Simulation summary

Task: estimate the r²SCAN+U result for Ce2LaO4I in P4/mmm.
Answer: effective density of valence states at 300 K 1.6e+20 per cm³, distance to the next valence band of its spin 0.08 eV and distance to the valence top of the other spin 2.75 eV

Task: estimate the r²SCAN+U result for ferrosoferric oxide in P2/m.
Answer: effective density of valence states at 300 K 9.4e+19 per cm³, distance to the next valence band of its spin 0.18 eV and distance to the valence top of the other spin 0.15 eV

Q: What does r²SCAN+rVV10 give for PuAcTl2S4 in P2/m?
A: The effective density of valence states at 300 K is 1e+20 per cm³, the distance to the next valence band of its spin is 0.03 eV and the distance to the valence top of the other spin is 0.65 eV.

Task: estimate the DFT-r2SCAN result for Na2Cu(NO3)4 in P21/c.
Answer: effective density of valence states at 300 K 7.4e+20 per cm³, distance to the next valence band of its spin 0.00 eV and distance to the valence top of the other spin 0.38 eV

Task: estimate the r²SCAN+rVV10 result for PaLiBr6 in C2/m.
Answer: effective density of valence states at 300 K 1.9e+20 per cm³ and distance to the next valence band 0.09 eV

Q: What does r²SCAN+rVV10 give for NpRbS2 in P63/mmc?
A: The effective density of valence states at 300 K is 7.6e+19 per cm³, the distance to the next valence band of its spin is 0.00 eV and the distance to the valence top of the other spin is 2.36 eV.

Task: estimate the DFT-r2SCAN result for CuPtF6 in P-1.
Answer: effective density of valence states at 300 K 1.2e+21 per cm³, distance to the next valence band of its spin 0.00 eV and distance to the valence top of the other spin 0.47 eV

Q: What does r²SCAN+U give for iron(III) tantalate in Cmm2?
A: The effective density of valence states at 300 K is 1.5e+20 per cm³, the distance to the next valence band of its spin is 0.07 eV and the distance to the valence top of the other spin is 0.05 eV.

Q: What does r²SCAN+U give for NpMnBaO5 in C2/c?
A: The effective density of valence states at 300 K is 7.4e+19 per cm³, the distance to the next valence band of its spin is 0.21 eV and the distance to the valence top of the other spin is 1.20 eV.

Q: What does r²SCAN+U give for UPaCo2O8 in I-4m2?
A: The effective density of valence states at 300 K is 6.8e+19 per cm³, the distance to the next valence band of its spin is 0.44 eV and the distance to the valence top of the other spin is 0.19 eV.

Task: estimate the r²SCAN+U result for MnCa2SbO6 in P-1.
Answer: effective density of valence states at 300 K 2.3e+19 per cm³, distance to the next valence band of its spin 0.24 eV and distance to the valence top of the other spin 1.23 eV

Task: estimate the r²SCAN+U result for CrCaKO4 in P21/m.
Answer: effective density of valence states at 300 K 5.8e+20 per cm³, distance to the next valence band of its spin 0.07 eV and distance to the valence top of the other spin 2.30 eV